Hf2NSe2(0001) surface (R-3m) by vdW-DF-cx => work function 5.41 eV